Simulation summary

* Cu2 Ge1 Se3 (Cc, no. 9), +1% uniaxial strain along [100], other dimensions held: GGA-PBEsol average nearest-neighbor distance 2.384 angstrom, shortest Se nearest-neighbour distance 2.378 angstrom, maximum first-shell Se–neighbour separation r_max 2.510 angstrom
* Ba2 Cu1 Ga4 Ir1 (Amm2, no. 38), on the lattice of Ba2IrCuAl4: r²SCAN average nearest-neighbor distance 2.733 angstrom, ⟨dNN⟩ (Ga site, 6-fold coordination) 2.677 angstrom
* Co1 Rh4 Zr5 (P4/mmm, no. 123), on the lattice of Ti5Rh4Co: GGA-PBEsol average nearest-neighbor distance 2.629 angstrom, mean first-shell distance at the Zr site 2.743 angstrom
* Mg1 S4 Sc2 (R-3m, no. 166), +3.6% shear strain between [11-20] and [1-100]: r²SCAN+D3(BJ) average nearest-neighbor distance 2.415 angstrom, shortest S nearest-neighbour distance 2.341 angstrom, maximum first-shell S–neighbour separation r_max 2.474 angstrom
* hcp Co (P63/mmc), spins up-down-up-down: GGA-PBEsol average nearest-neighbor distance 2.435 angstrom
* Hf1 K2 Li2 S4 (C2/m, no. 12), on the lattice of K2Li2HfSe4: HSE average nearest-neighbor distance 2.637 angstrom, mean first-shell distance at the S site 2.538 angstrom
* Fe3 Ni2 (P4/mmm, no. 123), +1.6% uniaxial strain along [100], other dimensions held: r²SCAN average nearest-neighbor distance 2.506 angstrom, shortest Fe nearest-neighbour distance 2.506 angstrom, maximum first-shell Fe–neighbour separation r_max 2.638 angstrom
* Ir7Cd (Fm-3m), on the lattice of Ir7Ga: r²SCAN average nearest-neighbor distance 2.716 angstrom, ⟨dNN⟩ (Cd site, 12-fold coordination) 2.716 angstrom
* Mn1 P1 Pd1 (P-62m, no. 189), spins 120° order: GGA-PBEsol average nearest-neighbor distance 2.368 angstrom
* Cu3 Nb2 Ni1 (P63/mmc, no. 194), on the lattice of Nb2Cu3Al: GGA-PBEsol average nearest-neighbor distance 2.536 angstrom, ⟨dNN⟩ (Ni site, 6-fold coordination) 2.442 angstrom
* Nb1 Ni3 (Pmmn, no. 59), +1.5% shear strain between [010] and [100]: r²SCAN average nearest-neighbor distance 2.503 angstrom, shortest Ni nearest-neighbour distance 2.492 angstrom, maximum first-shell Ni–neighbour separation r_max 2.688 angstrom
* C4 Hf1 Ta1 W2 (C2/m, no. 12), +1.6% biaxial strain in the (001) plane, other dimensions held: r²SCAN average nearest-neighbor distance 2.199 angstrom, shortest W nearest-neighbour distance 2.154 angstrom, maximum first-shell W–neighbour separation r_max 2.364 angstrom